Computed values

Sc3IrGa3Ge2 (P-62m) was studied in r²SCAN, where its shear modulus μ equals 73.3 GPa, its E-modulus equals 181 GPa, its Poisson's ratio ν equals 0.23, its volumetric mass density equals 7.25 g cm⁻³, its inverse volume compressibility equals 113 GPa and its universal elastic anisotropy (AU) equals 0.15.

SrS2 (C2/c) was studied in r2SCAN+rVV10 shifted to the HSE06 gap, where its calculated onset energy in excess of the band gap Eg equals 0.53 eV, its direct-transition absorption onset at α = 10 × 10⁴ cm⁻¹ equals 3.28 eV, its direct optical absorption coefficient α at λ = 589 nm equals 0.00 per μm and its η_max of an ideal 0.5 μm thick solar cell (direct transitions only) equals 5.6 %.

LaYGaSi (Amm2) was studied in r²SCAN (remark: metallic, and in good metals electrons carry most of the heat), where its carrier thermal conductivity at 300 K according to the Wiedemann–Franz law equals 11 W/mK, its ratio of bulk to shear moduli (K/G) equals 1.47, its compressional wave velocity equals 4.93 km/s, its transverse acoustic velocity equals 2.95 km/s, its average sound velocity equals 3.26 km/s, its T_Debye equals 332 K and its κ_min equals 0.70 W/mK.

Li4SmDy3S8 (R-3m) was studied in r²SCAN, where its basal-plane hole effective mass equals 2.2 m_e and its m*h,∥c equals 0.45 m_e.